4H-silver(0001) slab, film 7.0 angstroms in thickness / SCC-DFTB (tight binding) / surface formation energy: 1.1 J/m^2; vs experiment: Ag (Fm-3m): mean surface energy 1.14 J/m² (crystal-vapour)
tantalum tungsten germanide TaWGe₄ in Cmmm, (1 0 0) face, film 4.7 angstroms in thickness / DFT-PBEsol / surface formation energy: 1.8 J/m^2
CaMnSn intermetallic in P4/nmm, (1 0 0) face, film 6.7 angstroms in thickness / DFT-r2SCAN (remark: not the ground state; doubtful: it includes the strain energy of another functional's geometry) / surface formation energy: 1.0 J/m^2
L12 Ni3Fe in Pm-3m, (111) surface, 8.1 Å film / DFT-PBE (remark: doubtful: it includes the strain energy of another functional's geometry) / surface formation energy: 2.0 J/m^2